Computed values

Compound & Symmetry & Functional & Bulk elastic modulus [GPa] \\
\hline
LiSi$_{2}$N$_{3}$ & Cmc2$_{1}$ & r2SCAN meta-GGA & 169 \\
Zr2BS & P63/mmc & r2SCAN meta-GGA & 148 \\
kappa-phase W$_{4}$Hf$_{9}$S & - & r2SCAN meta-GGA & 144 \\
Zr5Al & Cmmm & r2SCAN meta-GGA & 98 \\